With CCSD(T)//ωB97X-D3(BJ), we obtain for electron-impact cracking of AlHCl gas to AlCl⁺ + H + 2e⁻ (remark: not checked against measurements) a thermochemical threshold energy at 0 K of 10.73 eV.
With rev-vdW-DF2, we obtain for baddeleyite (zirconium dioxide) (remark: not checked against measurements) a harmonic enthalpy of formation at 298 K (from solid Zr and O2 gas at 1 bar) of -3.609 eV/atom.
With ωB97X-D3(BJ), we obtain for gaseous NbF4⁻ (singlet, anion of: niobium tetrafluoride) a zero-point energy of 0.196 eV, a lowest harmonic wavenumber of 40 cm-1 and a highest harmonic wavenumber of 608 cm-1.
Calculations on an Os interstitial (Os_{i}) in silicon-I (charge +1, spin 1/2, about D2d symmetry, nucleus: Si with 4 Si at 2.33 to 2.39 Å and 1 Os at 2.46 Å, 2.46 Å from the atom with the most spin, mean of 4 alike) with DD-PBE0 on HSE06 geometries (remark: sensitive to the k-mesh) yield a net spin on the atom (in its Voronoi cell) of 0.071 electrons.